Calculations on ordered AlSb0.75P0.25 [P-43m, No. 215] with GW (G₀W₀@r2SCAN) yield a calculated widest gap near the Fermi level of 1.246 eV and a calculated gap between filled and empty levels of 1.246 eV. Calculations on scandium-site lead in a sheet of ScPS4 (site fraction 1/6) with HSEsol yield a calculated widest gap near the Fermi level of 2.102 eV, a calculated gap between filled and empty levels of 0.649 eV, a net spin moment of the cell of 1 μB and a largest spin moment on one atom of 0.154 μB. Calculations on In5GaP4Sb2 [Pm, No. 6] with HSE yield a calculated widest gap near the Fermi level of 0.281 eV and a calculated gap between filled and empty levels of 0.281 eV. Calculations on sodium-site calcium (7-fold site) in Na2PdS2 [Cmc21, No. 36] (site fraction 1/12) with DFT-LDA yield a calculated widest gap near the Fermi level of 0.775 eV and a calculated gap between filled and empty levels of 0.000 eV.